Computed values

Crystal & Symmetry & Method & Remark & Result \\
\hline
rock-salt silicon carbide & Fm-3m, #225 & DFT-LDA & doubtful: it includes the strain energy of another functional's geometry & energy relative to zinc blende 666.4 meV atom⁻¹ \\
Ta3V & Fm-3m, #225 & GGA-PBE & - & DOS near E_F (about ±0.4 eV) 1.452 states/eV per atom; enthalpy of mixing ΔH_mix with respect to pure Im-3m vanadium and Im-3m tantalum 45.41 meV atom⁻¹ \\
BiIn2 & Fm-3m, #225 & GGA-PBE & - & cell volume per atom 34.7 Å^3/atom \\
HfSiC2 & P-4m2 & r²SCAN & - & a 3.299 Å; c-axis length 4.794 Å; density 7.338 g/cm^3; average nearest-neighbor distance ⟨d_NN⟩ 1.996 Å \\